According to PBEsol, the band of the bend of OH bonded to Al and Si (one mode per cell) at the reacting site after the step O-SiMe3* + AlCl3 → O-AlCl2* + SiMe3Cl (earlier: SiMe3(NMe2) binds at O-H and loses NMe2 as HNMe2) on α-cristobalite SiO₂(101) with a single-silanol density of 4.9 nm⁻² (1.6 nm² supercell) (remark: not checked against measurements; the product may have lower forms) has an infrared intensity I_⊥ (per cell, field perpendicular to the surface plane) of 69 km/mol.